Computed values

## NaCo(SO4)F·2H2O (space group P21/m, monoclinic)
r²SCAN+U results
electric field gradient (EFG) Vzz at fluorine nuclei: 6.79 ×10²¹ V/m²
EFG asymmetry (F): 0.71

## C16H12Cu2HgI4N2S (space group C2/c, monoclinic)
r²SCAN+rVV10 results
shortest Hg–I bond length: 2.83 angstrom

## Rh4IrCu (space group C2/m, monoclinic)
r²SCAN results
total magnetic moment per atom: 0.0 Bohr magnetons per atom

## La3SeS2 (space group Immm, orthorhombic)
r²SCAN+rVV10 results
mean Bader atomic volume of lanthanum: 22.9 Å^3
mean Bader atomic volume of selenium: 31.6 Å^3
mean Bader atomic volume of sulfur: 28.4 Å^3

## BaLa5S8 (space group I-4, tetragonal)
r²SCAN results
electric field gradient (EFG) Vzz at barium nuclei: 3.65 ×10²¹ V/m²
EFG asymmetry (Ba): 0.00
Ba NQCC (absolute value): 20.9 MHz
highest-frequency Ba NQR line: 10.4 MHz

## MnFeAl2 (space group Cmmm, orthorhombic)
r²SCAN results
occupation n_3d per Mn atom: 5.8
centre of gravity of the occupied Mn 3d states with respect to the Fermi energy: -2.42 eV
occupation n_3d per Fe atom: 6.8
centre of gravity of the occupied Fe 3d states with respect to the Fermi energy: -2.59 eV
occupation n_3p per Al atom: 2.5
centre of gravity of the occupied Al 3p states with respect to the Fermi energy: -3.86 eV

## K2PdBr2Cl4 (space group I4/mmm, tetragonal)
r²SCAN+rVV10 results
energy above the ground-state hull: 6 meV per atom
energy of cohesion: 2.95 eV atom⁻¹
calculated density: 3.40 g cm⁻³

## BaSrCu2As4 (space group Amm2, orthorhombic)
r²SCAN results
interband part of Im ε(ω) at a photon energy of 3 eV: 10
interband part of Im ε(ω) at a photon energy of 5 eV: 7.8

## Eu(OH)At (space group Pnma, orthorhombic)
r²SCAN results
average Bader charge of Eu: 1.55 e
average Bader charge of O: -1.35 e
average Bader charge of H: 0.55 e
average Bader charge of At: -0.75 e

## NdGdH2Cl4 (space group P-6m2, hexagonal)
r²SCAN+rVV10 results
shortest Gd–H bond length: 2.22 angstrom
shortest Nd–H bond length: 2.22 angstrom
shortest Gd–Cl bond length: 2.82 angstrom
shortest Nd–Cl bond length: 2.86 angstrom

## Ca5Ir19Si12 (space group P-62m, hexagonal), Ir-193 Moessbauer spectrometry
r²SCAN results
average isomer shift relative to Ir metal: -0.18 mm/s

## LiMoSb2O8 (space group Cmmm, orthorhombic)
r²SCAN+U results
computed energy band gap: 0.8 eV

## K2Ni2NpSe4 (space group C2/m)
r²SCAN results
DOS(EF) (with SOC): 0.35 per eV per atom

## LiMnO4·3H2O (space group P63mc)
GW (G0W0 from r²SCAN) results
computed minimum direct band gap: 4.90 eV
VBM quasiparticle weight Z: 0.72
quasiparticle weight at the conduction band minimum: 0.73

## MgAgAuIn (space group F-43m, cubic)
r²SCAN results
volume per atom: 19 Å^3/atom

## Cs3Ho2YS6 (space group C2/m, monoclinic)
r²SCAN+rVV10 results
formation energy from the elements: -2.2 eV atom⁻¹

## Sc3CuSe (space group Cmcm)
r²SCAN results
Drude plasma energy ħΩ_p: 2.47 eV
rms electron group velocity at EF: 2.96 ×10⁵ m/s
ρ0λ product: 25.4 ×10⁻¹⁶ Ω m²
smallest principal plasma frequency: 1.95 eV
ωp,max: 3.21 eV
best-axis ρλ: 15.8 ×10⁻¹⁶ Ω m²

## Al2O3 (space group P2/c, monoclinic)
r²SCAN shifted to the HSE06 gap results
refractive index in the long-wavelength limit: 1.68
ion-clamped dielectric constant: 2.84
RI at 589 nm: 1.70
birefringence Δn at long wavelengths: 0.008
birefringence Δn at 589 nm: 0.008
Abbe number Vd: 83
experiment: Al2O3 (R-3c): electronic permittivity 3.1 (single crystal, 300 K); Al2O3 (sapphire, R-3c): refractive index 1.76 (visible), size of the birefringence 0.008 (single crystal, at 1053 nm)

## Ba4In2Am2O11 (space group Amm2)
r²SCAN results
formation energy from the elements: -2.7 eV atom⁻¹

## TlICl (space group I4/mmm)
r²SCAN+rVV10 results
formation energy from the elements: -0.8 eV atom⁻¹

## La2TiTaN5 (space group Cmc21)
r²SCAN results
mean Bader atomic volume of lanthanum: 17.9 Å^3
mean Bader atomic volume of titanium: 8.1 Å^3
mean Bader atomic volume of tantalum: 10.5 Å^3
mean Bader atomic volume of nitrogen: 13.9 Å^3

## BiAlS2 (space group P3m1)
r²SCAN+rVV10 results
interband part of Im ε(ω) at a photon energy of 3 eV: 6.4
interband part of Im ε(ω) at a photon energy of 5 eV: 6.0

## ThPuBr6 (space group R-3, rhombohedral)
r²SCAN+rVV10 shifted to the HSE06 gap results
computed absorption onset relative to the band gap: 0.00 eV
energy at which direct absorption first reaches 10 per micrometre: 1.37 eV
direct optical absorption coefficient α at λ = 589 nm: 18 per μm
maximum theoretical PV efficiency for a 0.5-micrometer-thick absorber (direct absorption only): 32.9 %

## Cu(BF4)F (space group P4/n)
r²SCAN+U results
energy above the ground-state hull: 11 meV per atom
calculated density: 3.71 g cm⁻³

## Ba4Ta2O9 (space group P-3c1, trigonal)
r²SCAN results
electron effective mass in the ab plane: 4.4 m_e
c-axis electron effective mass: 0.59 m_e

## Mg8Ir2Zn (space group C2/m, monoclinic)
r²SCAN results
DOS(EF) (with SOC): 0.26 per eV per atom
cohesive energy with SOC: 2.77 eV atom⁻¹

## TiMnIr6 (space group P4/mmm, tetragonal)
r²SCAN results
partial DOS of Ti 3d states at EF per eV and Ti atom: 0.41
partial DOS of Mn 3d states at EF per eV and Mn atom: 0.63
partial DOS of Ir 5d states at EF per eV and Ir atom: 0.75

## K2SnSb2Se6 (space group P-3)
HSE results
computed energy band gap: 1.2 eV

## Ba3MgGe2O8 (space group P-3m1, trigonal)
r²SCAN results
formation energy from the elements: -2.7 eV atom⁻¹

## LaSeCl (space group Pnma, orthorhombic)
r²SCAN with spin–orbit coupling results
energy separation of the spin-split valence bands: 0.00 meV
coefficient α of the SOC-induced valence-band spin splitting: 0.00 eV Å
spin splitting ΔCB: 0.00 meV
CB spin-splitting coefficient α: 0.00 eV Å

## NbCuGa2 (space group P4/mmm)
r²SCAN results
occupation n_4d per Nb atom: 4.7
centre of gravity of the occupied Nb 4d states with respect to the Fermi energy: -2.68 eV
occupation n_3d per Cu atom: 9.7
centre of gravity of the occupied Cu 3d states with respect to the Fermi energy: -3.41 eV
occupation n_4s per Ga atom: 1.0
centre of gravity of the occupied Ga 4s states with respect to the Fermi energy: -7.44 eV

## B2H6 (space group P21/c, monoclinic)
r²SCAN with spin–orbit coupling results
energy separation of the spin-split valence bands: 0.00 meV
coefficient α of the SOC-induced valence-band spin splitting: 0.00 eV Å
spin splitting ΔCB: 0.00 meV
CB spin-splitting coefficient α: 0.00 eV Å